{"compound": "Ni2LuB2C", "space_group": "I4/mmm", "method": "r2SCAN meta-GGA", "dip position in the reflection spectrum [nm]": 490, "reflectance R(λ_dip) [%]": 46}
{"compound": "W8Nb", "space_group": "I4/mmm", "method": "r2SCAN meta-GGA", "compression modulus [GPa]": 302}
{"compound": "CrMgSi2O6", "space_group": "C2/c", "method": "r²SCAN+U", "theoretical minimum direct energy gap [eV]": 1.70}
{"compound": "C22H19NOSe", "space_group": "P1", "method": "r²SCAN+rVV10 shifted to the HSE06 gap", "index of refraction at 589 nm approximately perpendicular to the bc-plane": 1.85, "principal refractive index at 589 nm (50° from b)": 1.92, "n(589 nm) at 37° from c": 2.00}